Computed values

formation of Mo(NH)I* and HI* from Mo(NH)I2* and H* on the (001) facet of β-Mo2N terminated by both molybdenum and nitrogen by harmonic transition-state theory on r2SCAN+rVV10//rev-vdW-DF2 (remark: the same calculation in rev-vdW-DF2 missed its lab check on barriers; the program warned about an electronic state; only an estimate, as no saddle converged) => 200 °C forward rate constant per site at unit coverages, log10(k/s⁻¹) -11.2, 300 °C forward rate constant per site at unit coverages, log10(k/s⁻¹) -6.9, 400 °C forward rate constant per site at unit coverages, log10(k/s⁻¹) -3.9, log10(k_rev/s⁻¹) at 300 °C, per site at unit coverages 10.4
the gas-phase dissociative ionization e⁻ + AlCl(SMe) → AlCl⁺ + SMe + 2 e⁻ by ωB97M-V//ωB97X-D3(BJ) (remark: not checked against measurements) => 0 K thermochemical limit for the reaction 10.88 eV
bare Rh(111), Cl atom (in Cl5W; bonded to W) of reacted WCl6 (split into Cl5W (on Rh) and Cl (on Rh)), coverage 1.01 per nm² by r2SCAN on r2SCAN+rVV10 geometries (remark: other products may be lower; a charge-transfer final state, so the main line may lie higher) => QTAIM charge of Cl in the presence of the core hole, including the hole's charge 0.03 e, adsorbate Bader electron gain in the core-hole state (overstates charge transfer) 0.93
the reaction cyclo[C(CH2CH3)(SiI)CHCHCHCH]* → cyclo[C(CH2CH3)(Si)CHCHCHCH]* + I* on Ni/Si-terminated NiSi(111) by rev-vdW-DF2 (remark: the saddle has no imaginary mode on a rigid slab; the surface itself rearranges; the barrier may be too low, as DFT didn't follow the whole path) => TS Si···I distance (bond cleavage) 3.29 Å, net adsorbate charge at the transition state from Bader analysis -1.10 e, change in forward activation energy on including zero-point energy 0.00 eV
H-covered Si(001)-2×1 with unrebonded SB steps, reaction SiHCl3(g) + H* → SiHCl2* + HCl(g) (exchange with a surface group; the two bonds swap partners) at a surface Si atom at a step's edge, 4.73 nm² cell by r2SCAN+rVV10 => R(Si-Si) in the transition-state geometry, new bond 2.61 Å, d(Cl–H) at the TS (bond formed) 1.79 Å, TS bond length of the Si–Cl bond that is cleaved 2.78 Å, TS bond length of the Si–H bond that is cleaved 1.78 Å, lower bound on the imaginary vibrational wavenumber of the transition state 674 cm-1
aqueous cleavage of the Si-Si bond of SiH2(OH)-SiH2PH2 (a cluster model of phosphorus-doped silicon) by OH⁻, 3 further explicit waters, etchant at 1 mol/L, associative path by PBE0-D3(BJ)/SMD//B3LYP-D4 (remark: this method missed its lab check; the change with temperature is unreliable) => log10 of the per-bond transition state theory rate in s⁻¹ at 80 °C in 1 M etchant 4.0
B-doped wurtzite GaN with B on 8.33% of cation sites, (0001) film at -2% biaxial strain, one quasi-random Ga44B4N48 cell by PBEsol (remark: the same calculation in r2SCAN+rVV10 missed its lab check) => ordinary component of the high-frequency dielectric tensor, E ⊥ c 5.65, electronic contribution-only relative permittivity ε∞,33, 3 ∥ c 6.04
isolated system of one neutral fluorine atom and one neutral arsenic atom, lowest electronic state found, classical scattering by the repulsive part of the potential, by centre-of-mass energy by scalar-relativistic CCSD(T) (remark: not checked against measurements; less sure, as one determinant describes the pair poorly) => transport cross section at 3000 eV 0.331 Å²
polar orthorhombic (Pca21) HfO2 with Ba on 3.12% of the cation sites and compensating vacancies on 1.56% of the O sites, clamped to the polar phase's (001) plane at -2% biaxial strain, in its own lowest orientation, one quasi-random Hf31BaO63 cell by HSE06 on r2SCAN+rVV10 geometries (remark: not checked against measurements) => relative energy with respect to the ferroelectric Pca2_1 film -33.5 meV per formula unit
IGZO [P2/m], lithium–gallium defect pair (Li_{Zn}–Ga_{Zn}), with its cations ordered, in its lowest form at each charge by DD-r2SCAN (remark: not checked against measurements) => relaxation volume of the defect with charge +1, electron chemical potential at the VBM -0.5 Å^3, relaxation volume (charge state +1, electron reservoir at the CBM) 3.2 Å^3
gas-phase dissociation Ta(NtBu)(NEtMe)2⁻ → Ta(NtBu)(NEtMe)⁻ + NEtMe by ωB97M-V//ωB97X-D3(BJ) (remark: not checked against measurements) => dissociation energy (T = 0 K) 3.76 eV
amorphous indium gallium zinc oxide with an atomic ratio of In:Ga:Zn = 2:1:2, In atom (bonded to 6 O; 3.43 Å from the defect) at interstitial H (charge +1; as a hydroxyl; nearest metals Ga at 2.4 Å, In at 2.4 Å, In at 2.7 Å, Zn at 2.8 Å and Zn at 3.0 Å) by LAK on r2SCAN geometries (remark: such values missed their lab check, which had only other elements; a learned potential made the glass) => quadrupole coupling constant C_Q of ¹¹⁵In 214 MHz
Cu(111) (clean surface), inhibitor layer of benzotriazole (bound by benzotriazole → C6H4N3* + ½ H2), 1.48 nm² cell by optB88-vdW//r2SCAN+rVV10 (remark: r2SCAN+rVV10 missed its lab check on layers' densities and losses) => reaction energy per added molecule from 0 to 0.7 per nm² -0.81 eV, reaction energy per added molecule from 0.7 to 1.3 per nm² -1.06 eV, reaction energy per added molecule from 1.3 to 2 per nm² -1.14 eV, reaction energy per added molecule from 2 to 2.7 per nm² -1.17 eV, reaction energy per added molecule from 2.7 to 3.4 per nm² -1.26 eV, reaction energy per added molecule from 3.4 to 4 per nm² -1.35 eV
the gas-phase dissociative ionization e⁻ + TiO → Ti⁺ + O + 2 e⁻ by ωB97M-V//ωB97X-D3(BJ) (remark: not checked against measurements; unsure, as CCSD(T) disagrees) => 0 K thermochemical limit for the reaction 13.10 eV
gaseous CrH⁻, quintet, anion of: chromium monohydride by ωB97X-D3(BJ) (remark: a ground state's spin is unsure) => zero-point energy 0.086 eV, harmonic vibrational frequency 1386 cm-1
amorphous indium gallium zinc oxide with an atomic ratio of In:Ga:Zn = 1:3:2, O atom (of a hydroxyl; neighbours Zn at 1.97 Å (which has 4 O), In at 2.11 Å (6 O); H at 0.984 Å; 0.98 Å from the defect) at interstitial H (charge +1; as a hydroxyl; nearest metals Zn at 2.5 Å, In at 2.7 Å, Zn at 2.8 Å, Ga at 3.0 Å and Zn at 3.0 Å) by HSE06 on r2SCAN geometries (remark: such values missed their lab check; a learned potential made the glass) => NQCC C_Q for ¹⁷O -6.03 MHz, η (EFG) 0.81
W(110) (clean surface), reaction [S]* + HfCl4 → Cl* + [S]HfCl3* at a full inhibitor layer of benzenethiol (bound by PhSH → C6H5* + S* + ½ H2; 2.0 per nm²), 1.48 nm² cell, gas at 10 Pa by transition-state theory on optB88-vdW//r2SCAN+rVV10 (remark: not checked against measurements; the product can fall back, so it assumes a further step that takes 1 s; with estimated vibrations) => log₁₀ of the net reaction rate per surface site (s⁻¹) at 150 °C, side reactions ignored -3.0, log₁₀ of the net reaction rate per surface site (s⁻¹) at 250 °C, side reactions ignored -4.9, log₁₀ of the net reaction rate per surface site (s⁻¹) at 350 °C, side reactions ignored -6.3
a single Co adatom on Mo(110) with Sn in a quarter of its top layer by RPBE (remark: not checked against measurements; the added element's arrangement is assumed) => lowest-barrier direction's hop activation energy 0.974 eV
isolated system of one neutral aluminum atom and one neutral tungsten atom, lowest electronic state found, relative to the separate atoms by scalar-relativistic LDA (remark: not checked against measurements) => interaction potential at an internuclear distance of 0.6 Å 749.8 eV, interaction potential at an internuclear distance of 0.7 Å 438.7 eV, interaction potential at an internuclear distance of 0.8 Å 272.4 eV
Cl_Ni at the Σ5 (210)[001] STGB of CsCl-type NiAl, one solute atom per 0.73 nm² by r2SCAN (remark: not checked against measurements; a lower, rearranged form isn't counted; the host has moments that may be an artifact) => change in ideal work of separation per segregant atom, Rice-Wang thermodynamic model, segregant remaining at its as-fractured site (negative if embrittling) -3.93 eV, change in the Griffith work of interfacial separation due to the solute (solute left at the site where cleavage finds it) -0.86 J m-2, energy to transfer the solute from a substitutional site in bulk NiAl to the free-surface site where cleavage leaves it -5.36 eV
intermediate in the aqueous oxidation of the Si-Si bond of Si(OSiH3)(SiH3)(OH)-SiH3 (a cluster model of silicon with oxygen) by peracetic acid, 3 further explicit waters, etchant at 1 mol/L, multistep oxidation; at this point: adduct by ωB97M-V/SMD//B3LYP-D4 => Wiberg bond index of the Si–Si bond to the leaving group 0.91, partial charge on the central Si from IAO population analysis 1.00 e, q_IAO(leaving Si) 0.36 e
lone H adatom on free-standing phosphorene-like (puckered) monolayer GeSe by HSE06 (remark: one charge is never the lowest in HSE06 (negative U); such values missed their lab check) => (0/+) thermodynamic transition level above the valence band edge 1.19 eV, (0/+) thermodynamic transition level below the conduction band edge 0.71 eV, ε(+1/0) − E_vac -3.92 eV, (-/0) thermodynamic transition level above the valence band edge 0.79 eV, (-/0) thermodynamic transition level below the conduction band edge 1.12 eV, ε(0/-1) − E_vac -4.33 eV
aqueous equilibrium [SiO(OH)3]⁻ + C2H5NO2 ⇌ [Si(C2H4NO2)(OH)4]⁻, ligand, in any protonation state: glycinate by PBE0-D3(BJ)/SMD//B3LYP-D4 with no outer waters (remark: not checked against measurements, and ωB97M-V/SMD's mean absolute error on binding constants is 8.1 log units) => common logarithm of the reaction equilibrium constant at 25 °C -0.8
H2* + F* → HF* + H* on Ir(211) by RPBE//rev-vdW-DF2 (remark: the program warned about an electronic state; the path may rise further; only an estimate, as no saddle converged) => activation energy Ea (reference: reactants adsorbed separately) 0.10 eV